Simulation summary

DFT-r2SCAN gives Pm5SmN6 (space group C2/m) (remark: 4f levels left out) an energy above hull (E_hull) of 0.0 meV/atom and a crystal density of 8.03 g cm⁻³.